{"formula": "gas-phase ligand exchange MoCp2Cl2 + AlH3 → MoHCpCl2 + AlH2Cp", "xc": "ωB97M-V//ωB97X-D3(BJ)", "remark": "not checked against measurements; a lower saddle may exist", "transition-state enthalpy at 298 K (relative to the separated reactants, triplet path, step 1 of 2) [kJ/mol]": 18.7}